DFT results

Q: What does PBE+D3(BJ) give for Ti4HfS3Se7 (space group P3m1, No. 156) (-2.4% (0001) biaxial strain)?
A: The density of states within about 0.4 eV of the Fermi energy is 0.295 states/eV per atom, the strain energy per atom is 11.95 meV per atom and the direction-averaged in-plane stress σ_ip (positive for tension) is -3.617 GPa.

Q: What does DFT (LDA) give for Ga4Te2SeS (space group Pm, No. 6)?
A: The calculated minimum direct band gap is 1.076 eV.

Q: What does SevenNet-l3i5 (machine-learned potential) give for Sc2InN3 (space group P-3m1)?
A: The lowest Γ-point phonon frequency excluding acoustic modes (imaginary reported as negative) is 115.0 1/cm.

Task: estimate the DFT (LDA) result for ordered CrSe0.5Te0.5 (space group P4mm, No. 99) (ε_[100] = +0.8%, uniaxial).
Answer: density of states within about 0.2 eV of the Fermi energy 0.925 states/eV per atom, mean carrier speed at the Fermi energy 2.063 10⁵ m/s, near-E_F spin polarization 41.06 %, maximum atom-resolved spin moment 0.333 Bohr magnetons, strain energy per atom 0.006 meV per atom and uniaxial tensile stress (negative in compression) -0.100 GPa

Task: estimate the PET-OMat-S+D3(BJ) (machine-learned potential) result for Sn3S2Se4 (space group C2/m, No. 12) (C2/m ordered phase, 33% dissimilar pairs).
Answer: E_form -0.43 eV/atom

Q: What does DFT (PBEsol) give for BiNbLi2O6 (space group R-3, No. 148) (ε_[0001] = -1.5%, uniaxial)?
A: The lattice parameter along the a axis is 5.237 Å, the lattice parameter c is 14.10 Å, the density is 6.125 g/cm^3, the average nearest-neighbor distance ⟨d_NN⟩ is 1.969 Å, the shortest Li nearest-neighbour distance is 1.951 Å and the d_max from Li to its first coordination shell is 1.951 Å.

Task: estimate the DFT (PBE) result for wurtz-stannite SnCdLi2S4 (+3% (010) biaxial strain).
Answer: hole eff. mass (directional harmonic avg.) 0.662 m₀, strain energy per atom 8.442 meV per atom and direction-averaged in-plane stress σ_ip (positive for tension) 1.979 GPa

Q: What does PET-OMAD-S (machine-learned potential) give for Ga3P2N (space group Cmc21, No. 36)?
A: The atomic volume is 16.6 A^3/atom.

Task: estimate the DFT (PBE) result for LiNbO3-type lithium metatantalate (ε_[11-20] = +1.5%, uniaxial).
Answer: mean lateral strain ε_lat -0.277 %

Task: estimate the DFT (PBE) result for NiAs-type PtSb (space group P63/mmc, No. 194).
Answer: density of states within about 0.2 eV of the Fermi energy 0.485 states/eV per atom, mean carrier speed at the Fermi energy 7.584 10⁵ m/s, intraband plasma frequency ω_p (isotropic average) 6.434 eV, Drude plasma frequency for light polarized in the basal plane 6.511 eV, Drude ħω_p (c-axis component) 6.276 eV and orientationally averaged ρλ figure of merit 10.40 10⁻¹⁶ Ω m²

Q: What does PET-MAD-S 1.6 (machine-learned potential) give for SnGe (space group Pm)?
A: The atomic volume is 29.0 A^3/atom.

Q: What does PBE+D3(BJ) give for tetragonal BiOCl (space group P4/nmm)?
A: The hole eff. mass (directional harmonic avg.) is 1.161 m₀.